Calculations on an ordered monolayer of the phosphonic acid C12H24F3O3P (R-PO(OH)2 → RPO3H* + ½ H2, R = 12,12,12-trifluorododecyl) on clean TiN(100) surface (packing density 3.74 molecules/nm², 1 per supercell) with r²SCAN+rVV10 on rev-vdW-DF2 geometries (remark: this kind of calculation missed its lab check; such changes were mostly too negative) yield a change in work function on coating of 1.36 eV.
With r2SCAN, we obtain for an O atom (neighbours Ga at 1.85 Å (which has 4 O), Ga at 1.86 Å (5 O), Zn at 2.08 Å (4 O); 3.37 Å from the defect) at an O vacancy with one H 3.9 Å away (charge -1; as H on metal; the missing O was bonded to 1 In and 2 Ga; the metals nearest to the vacant site are In at 1.4 Å, Ga at 1.7 Å, Zn at 2.2 Å, Ga at 2.8 Å and Zn at 3.6 Å) in In-Ga-Zn oxide (amorphous, 1:2:1 metal atomic ratio) (remark: not checked against measurements; a learned potential made the glass; metals trap two of the electrons, and in HSE06 such forms are almost never as stable as charge +1; without the cell's charged background, about 0.2 eV higher per unit of positive charge; with the core hole its sign may differ) an initial-state O 1s binding-energy shift (relative to its element's mean in the defect-free film) of -0.07 eV and an initial-state O 1s binding-energy shift (relative to the same atom without the defect) of -0.55 eV.
With r²SCAN+rVV10, we obtain for the reaction Zn-O + H2 → Zn-H + H-O of one molecule with one Zn-O bond in non-crystalline ZnSnO3 (at a representative 2.06 Å Zn–O bond, with the attacked Zn coordinated by 5 O, and the leaving O by 2 Sn and 2 Zn at 104°, 109° and 110° to that bond) (remark: a learned potential made the glass; reducing the cations instead may be far more favourable; the attacked bond doesn't fully break; a higher saddle may lie on the way) a calculated gap of the cell at Γ (at the transition state) of 1.13 eV.
Calculations on a Ga atom (with a share of the trapped electrons; neighbours O at 1.89, 1.89 and 2.01 Å; nearest metal Ga at 2.53 Å; 1.37 Å from the defect) at an O vacancy (charge 0; the missing O was bonded to 3 Ga; nearest metals Ga at 1.4 Å, Ga at 1.5 Å, Ga at 2.3 Å, Ga at 3.3 Å and Ga at 3.3 Å) in amorphous Ga2O3 with HSE06 ΔSCF on r²SCAN geometries (remark: not checked against measurements; a learned potential made the glass) yield a core-level Ga 2p binding-energy shift (relative to its element's mean in the defect-free film) of -0.17 eV.